Computed values

Compound; Symmetry; Functional; Average volume per atom [Å³/atom]
HfTiMo4; F-43m; PBE; 18